Simulation summary

germanium (Ge) in Fd-3m, platinum replacing germanium at the Shockley partial of 30° character, Burgers vector 1/6⟨112⟩, line along ⟨110⟩, glide plane (111), core structure: glide set, with its core atoms paired along the line, one defect per 16.1 Å of line | HSE06 on r2SCAN geometries (remark: the same calculation in r2SCAN missed its lab check in Si; an electronic state is unsure) | defect–dislocation binding energy at midgap E_F, q = -1 at the core and q = 0 in the bulk, positive for attraction 1.11 eV | defect–dislocation interaction energy at defect charge q = 0, with attraction counted as positive 1.02 eV | defect–dislocation interaction energy at defect charge q = -1, with attraction counted as positive 1.19 eV